Calculated properties

Calculations on thermal ALD of MoSi2 on Si-terminated hexagonal MoSi2(10-11) from Mo((CH3)3CN)2(N(CH3)2)2, then Si3H8 (doses: 10 Pa for 2 s then 100 Pa for 10 s, with 5 s purges) with a mean-field microkinetic model on rev-vdW-DF2 (worse than guessing on published processes) (remark: this model missed its lab check; growth from the precursor alone may be false; the model has no sink for the precursor's carbon, so any that stays limits growth; saturation is unsure, as dense layers rebuild the surface; no growth of MoSi2, with solid C favoured; that may be false, as this functional puts deposition too far uphill; not yet steady; a gap in growth may be false, as a full layer can jam in the model) yield a net Mo atom uptake per ALD cycle at 200 °C of 0.0069 atoms/nm² and a net Si atom uptake per ALD cycle at 200 °C of 0.014 atoms/nm².

With ωB97M-V//ωB97X-D3(BJ), we obtain for the gas-phase dissociation GeH3(hmds)⁻ → GeH2(hmds)⁻ + H (hmds: bis(trimethylsilyl)amido) (remark: not checked against measurements; the ion is at best metastable) a dissociation energy D_0 of 0.97 eV.

Calculations on gaseous Co(CO)(NO)(PMe3)⁻ (doublet, anion of: carbonyl(nitrosyl)(trimethylphosphine)cobalt) with ωB97X-D3(BJ) yield a center–ligand internuclear distance R(Co–C) of 1.746 Å, a Co–N distance of 1.712 Å, a Co–P distance of 2.120 Å, a C–Co–N interatomic angle of 142 degrees, a C–Co–P interatomic angle of 96 degrees and a N–Co–P interatomic angle of 121 degrees.

Calculations on the reaction H2O2* → 2 OH* on Ir(111) precovered with 1.9 (MeCp) per nm² (in-plane cell area 1.61 nm²) with r2SCAN+rVV10//rev-vdW-DF2 (remark: the same calculation in rev-vdW-DF2 missed its lab check on clean surfaces' barriers; any barrier to entering the layer is left out; no saddle was found on the path) yield an E_a,app along the proposed path (gas-phase reactant as reference) of -0.84 eV.

With PBEsol ΔSCF on r2SCAN+rVV10 geometries, we obtain for a Ge atom (bonded to 4 H) of intact adsorbed GeH4 on clean monoclinic HfO2(001) slab (θ = 0.95 nm⁻²) (remark: its lab check passed, but had no case like this; the surface is metastable, as it has a lower form; a 3p hole stands in for the 3d one; at best metastable, as a reacted form is lower) a BE(Ge 3d5/2) relative to E_vac of the surface prior to adsorption (single-line experimental calibration) of 36.58 eV.

With DD-PBE0 on HSE06 geometries, we obtain for the Mg–N complex (Mg(Si)–N(C)) in 4H-silicon carbide (polytype 4H, defect charge +1, total spin 1, occupying hexagonal carbon and quasicubic silicon lattice sites, point group close to Cs) (remark: such values missed their lab check; not corrected for spin contamination) a ZFS parameter D (spin-spin only) of 1370 MHz and a magnitude of the transverse zero-field splitting from dipolar spin-spin coupling alone of 159 MHz.

Calculations on an ordered monolayer of the carboxylic acid C8H8O2 (R-COOH → RCOO* + H*, R = benzyl, H* on a surface anion) on bare GaN(10-10) with BEEF-vdW on rev-vdW-DF2 geometries (remark: not checked against measurements; a small difference, which magnifies errors) yield a grafting energy per additional molecule between grafting densities of 2.43 and 3.04 nm⁻² (negative = favourable) of -3.9 eV and a grafting energy per additional molecule between grafting densities of 3.04 and 4.06 nm⁻² (negative = favourable) of -2.0 eV.

With harmonic transition-state theory on rev-vdW-DF2, we obtain for the reaction Ni(EtCp)2* → Ni(cyclo[C(CHCH3)CHCHCHCH])(EtCp)* + H* on Ni/Si-terminated NiSi(111) precovered with 1.3 (EtCp) per nm² (in-plane cell area 1.54 nm²) (remark: this method missed its lab check on clean surfaces' barriers) a 200 °C forward rate constant, log10(k/s⁻¹) of 6.3, a 300 °C forward rate constant, log10(k/s⁻¹) of 7.6, a 400 °C forward rate constant, log10(k/s⁻¹) of 8.6 and a log10 of the backward rate constant in site⁻¹ s⁻¹ at 300 °C and unit coverages of -1.6.

Calculations on the band of the torsion of OH bonded to Si (the higher in wavenumber of 2 such; one mode per cell) at the reacting site after the step O-H* + MoO2Cl2 → O-MoO2Cl* + HCl on OH–Si(111) with one OH on every atop site (in-plane cell area of 1.2 nm²) with DFT-PBEsol (remark: an idealized termination; the product may have lower forms) yield a harmonic vibrational frequency of 571 1/cm.

Calculations on an O atom (bonded to 1 In, 1 Ga and 2 Zn; 3.31 Å from the defect) at interstitial H (charge +1; as a hydroxyl; nearest metals Ga at 2.6 Å, Zn at 2.6 Å, In at 2.7 Å, In at 2.7 Å and In at 2.7 Å) in amorphous 2:3:1 indium-gallium-zinc oxide with HSE06 on r2SCAN geometries (remark: such values missed their lab check; a learned potential made the glass; the structure isn't a minimum in HSE06; includes a lasting rearrangement of the glass) yield a ¹⁷O quadrupole coupling constant (C_Q) of -4.61 MHz.

With DFT (r2SCAN), we obtain for the Si–Y complex (Si(Al)–Y(Al)) in 2H-aluminum nitride (charge state -1) a QTAIM charge of a single N atom 4.3 Å away from the defect centre of -2.39 e.

Calculations on Mn on Zr's site in monoclinic ZrO2 [P21/c] (net spin 3 μB at charge 0 and 4 μB at charge -1) with hybrid DFT (HSE06) (remark: such energies were too low in their lab check) yield a vertical emission energy for recombination of a conduction band electron with the defect in charge state 0 of 2.02 eV and a vertical photoionisation energy for electron release from charge state -1 of 4.64 eV.

Calculations on the second intermediate in the aqueous cleavage of the Si-C bond of SiF3-CH=CH2 (a cluster model of a low-k film, as made or after a plasma) by water (3 further explicit waters, in pure water, associative path; at this point: adduct) with B3LYP-D4/C-PCM yield a r(Si–C_leaving) of 1.870 Å, a new Si–O bond length of 1.701 Å and a ∠(new ligand–central atom–leaving group) of 122 degrees.

Calculations on the second transition state in the aqueous cleavage of the Si-Si bond of SiH3-SiH3 (a cluster model of silicon) by water (6 further explicit waters, in pure water, associative path; at this point: Si-Si breaks) with ωB97M-V/SMD//B3LYP-D4 yield a Wiberg bond index of the Si–Si bond to the leaving group of 0.33, an IAO partial charge of the central Si of 0.87 e and an IAO partial charge of the leaving silicon atom of -0.18 e.

Calculations on NiCl adsorbed on Si-terminated NiSi2(111) precovered with 6.1 I per nm² (1.15 nm² cell) with RPBE//rev-vdW-DF2 (remark: the same calculation in rev-vdW-DF2 missed its lab check on clean surfaces; an adsorbed state may be short-lived) yield a formation energy relative to Ni(s), HCl(g) and H2(g) of -0.32 eV and a change in adsorbate binding energy from the clean surface (positive = weakened, negative = strengthened) of 0.83 eV.

Calculations on the reaction AlCl3* → AlCl2* + Cl* on Al-terminated γ-TiAl(110) precovered with 6.6 I per nm² (in-plane cell area 1.37 nm²) with harmonic transition-state theory on optB88-vdW//rev-vdW-DF2 (remark: the same calculation in rev-vdW-DF2 missed its lab check on clean surfaces' barriers; the barrier may be far too high, as the path may not begin at the reactant's lowest pose; the surface itself rearranges; may include a further rebuilding of the surface; any barrier to entering the layer is left out; may be too fast, as any rise to the separated fragments isn't counted) yield a log10(reaction probability per collision from the gas) at 300 °C, site blocking by the layer ignored of -5.4.

Calculations on an O atom (bonded to 1 In, 1 Ga and 1 Zn; 3.74 Å from the defect) at an O vacancy with one H 3.2 Å away (charge -1; as H on metal; the missing O was bonded to 2 In, 1 Ga and 1 Zn; the metals nearest to the vacant site are Ga at 1.5 Å, In at 1.9 Å, In at 2.1 Å, Ga at 3.7 Å and In at 3.8 Å) in amorphous 4:1:1 indium-gallium-zinc oxide with HSE06 on r2SCAN geometries (remark: such values missed their lab check; a learned potential made the glass; it may ionize in a larger cell; metals trap two of the electrons, and in HSE06 such forms are almost never as stable as charge +1; includes a lasting rearrangement of the glass) yield a ¹⁷O quadrupole coupling constant (C_Q) of 3.45 MHz.

Calculations on Ti_Si at the Σ3 (112)[1-10] STGB in fluorite-structured CoSi2 (substitutional at the most compressed Si site, one solute per 1.04 nm²) with DFT (r2SCAN) (remark: not checked against measurements) yield an energy of the segregated solute minus that of the solute on a substitutional site in bulk CoSi2 of -0.18 eV.

Calculations on interstitial Ar in galena (PbS) [Fm-3m] (in the growth that favours it most, with chemical potentials relative to the elements of 0 eV for Ar) with r2SCAN+rVV10 with HSE06 band edges (remark: a lower state may be missing; not checked against measurements) yield a formation energy at the VBM for charge state 0 of 3.14 eV and an energy of defect formation with the Fermi level at the gap centre of 3.14 eV.

With r2SCAN+rVV10, we obtain for the reaction Sc(TMEDA)* + 3 F* → Sc vacancy + ScF3(TMEDA)(g) (TMEDA = tetramethylethylenediamine) at a top Sc atom (originally bonded to 6 F) on ScF3(100) surface at a six-coordinate site (surface area of 1.62 nm² per cell) (remark: not checked against measurements; includes a rearrangement of the surface; the vacancy's form may be peculiar to r2SCAN+rVV10) an E_des of the etch product of 4.80 eV.

Calculations on Al on La's site next to a vacancy of O in hexagonal La2O3 [P-3m1] (charge -2, spin 1, on the O site with 4 La at a mean 2.39 Å, about C1 symmetry, nucleus: La with 6 O at 2.35 to 2.84 Å, 3.83 Å from the atom with the most spin) with PBEsol on HSE06 geometries (remark: the ground state is unsure; probably depends on the cell's size) yield an atomic spin population (Voronoi partitioning) of 0.129 electrons.

Calculations on an O atom (bonded to 2 Ga and 2 Zn at 1.89 to 2.49 Å) in Ga-Zn-O in the amorphous phase (Ga:Zn at. ratio 2:1) (pristine, quenched model 7) with DFT (r2SCAN) (remark: such values missed their lab check; a learned potential made the glass) yield a ¹⁷O quadrupole coupling constant (C_Q) of 3.66 MHz and an EFG asymmetry parameter η of 0.80.

With HSE06 on r2SCAN geometries, we obtain for an In atom (neighbours O at 2.09, 2.14, 2.19 and 2.30 Å; H at 1.75 Å; nearest metal Zn at 3.22 Å; 1.75 Å from the defect) at an O vacancy holding two H (charge 0; as two H on metals; the missing O was bonded to 3 In; nearest metals In at 2.0 Å, In at 2.3 Å, In at 2.5 Å, Zn at 2.9 Å and In at 3.4 Å) in In-Zn-O in the amorphous phase (In:Zn at. ratio 5:1) (remark: such values missed their lab check, which had only other elements; a learned potential made the glass) a ¹¹⁵In nuclear quadrupole coupling constant (C_Q) of -316 MHz and an EFG asymmetry parameter η of 0.41.

With DD-r2SCAN, we obtain for the vacancy–vacancy complex (V(F)–V(F)) in cubic calcium fluoride (lowest-energy configuration for each charge state) (remark: not checked against measurements) a trace of the relaxation volume tensor for q = +1, E_F at the VBM of 2.1 Å3 and a relaxation volume in charge state +1 with the Fermi level at the conduction band minimum of 13.4 Å3.

Calculations on Br_S-doped HfS2 (P-3m1) at 2.08% site fraction, 6.2×10²⁰ Br/cm³ (ordered uncharged dopants in a bulk layered crystal, r2SCAN+rVV10-optimized lattice of the undoped material, spin-orbit effects ignored) with r2SCAN on r2SCAN+rVV10 geometries (remark: the same calculation in HSE06 missed its lab check) yield a calculated band-gap change ΔE_g for jellium electron doping of the pure host to the same carrier concentration of 0.011 eV, a conductivity effective mass of the undoped host with an equal electron concentration in jellium of 0.697 m_0 and an unscreened Drude plasma energy with the dopants replaced by jellium at the same free-electron density of 1.11 eV.

With r2SCAN+rVV10, we obtain for a surface Ga atom (bonded to 3 As, and to Cl of the adsorbate; 0.6 Å below the adsorbate-free surface's top heavy atom) beside intact adsorbed Cl2 on clean GaAs(110) surface (θ = 0.74 nm⁻²) (remark: at best metastable, as a reacted form is lower) a length of the shortest gallium–arsenic bond of 2.41 Å, a longest Ga–As bond length of 2.57 Å and a substrate–adsorbate bond distance d(Ga–Cl) of 2.35 Å.

Calculations on the Mg–Sn complex (Mg(C)–Sn(C)) in cubic diamond (carbon) (charge -2, atom: C with 2 C at 1.42 Å, 1 Mg at 1.81 Å and 1 Sn at 2.04 Å, 1.7 Å from the defect) with PBEsol ΔSCF on r2SCAN geometries (remark: such values missed their lab check; one k-point can split like atoms by about 0.3 eV) yield a ΔE_B(C 1s) relative to the perfect crystal of -6.56 eV.

With HSE06 on r2SCAN geometries, we obtain for an O atom (bonded to 1 Ga and 2 Zn; 3.27 Å from the defect) at an O vacancy holding one H (charge -1; as H on metal; the missing O was bonded to 4 Zn; nearest metals Zn at 1.7 Å, Zn at 2.0 Å, Zn at 2.3 Å, Zn at 2.7 Å and Zn at 3.3 Å) in amorphous Ga-Zn oxide (Ga:Zn = 1:2) (remark: such values missed their lab check; a learned potential made the glass; it may ionize in a larger cell; metals trap two of the electrons, and in HSE06 such forms are almost never as stable as charge +1; includes a lasting rearrangement of the glass) a ¹⁷O quadrupole coupling constant (C_Q) of 5.53 MHz.

With DFT (r2SCAN), we obtain for a Ba-on-Al substitution in ordered AlSb0.125As0.875 [F-43m, no. 216] (ordered alloy, 16e Wyckoff site, 4-fold As coordination, average bond length 2.48 Å) a net atomic charge of Ba from Bader analysis, defect charge state 0 of 1.30 e and a net atomic charge of Ba from Bader analysis, defect charge state -1 of 1.31 e.

Calculations on vacant O site in amorphous In–Ga–Zn oxide (In:Ga:Zn = 2:1:2) (number of atoms: 161, sample index: 7) with r2SCAN + transition-state theory (remark: a learned potential made the glass; not checked against measurements) yield a log10 of the diffusion pre-exponential factor D_0 in cm²/s, charge state +2, 100 to 400 °C of -0.7.

With ωB97M-V/SMD//B3LYP-D4, we obtain for the aqueous cleavage of the Al-N bond of Al(OH)2(H2O)-NH2 (a cluster model of AlN) by OH⁻ (3 further explicit waters, etchant at 1 mol/L, hydrolysis) (remark: this method missed its lab check; includes the metal's uptake of water; the metal may hold too few waters) a free energy of the pre-reaction complex with respect to the isolated reactants at 25 °C of -17.3 kJ/mol, a transition-state Gibbs energy with respect to the separated reactants (Al–N scission, 25 °C) of -13.3 kJ/mol and a G(product complex) − G(separated reactants) at 25 °C of -28.6 kJ/mol.

Calculations on an O atom (bonded to 3 Ga; 2.64 Å from the defect) at an O vacancy holding one H (charge +1; as H on metal; the missing O was bonded to 1 In and 2 Ga; nearest metals Ga at 1.6 Å, In at 2.1 Å, Ga at 2.1 Å, In at 3.5 Å and Ga at 3.7 Å) in In-Ga-O in the amorphous phase (In:Ga at. ratio 1:1) with DFT (r2SCAN) (remark: such values missed their lab check; a learned potential made the glass; the sign means little, as η is near 1) yield a ¹⁷O quadrupole coupling constant (C_Q) of -4.87 MHz and an EFG asymmetry parameter η of 0.97.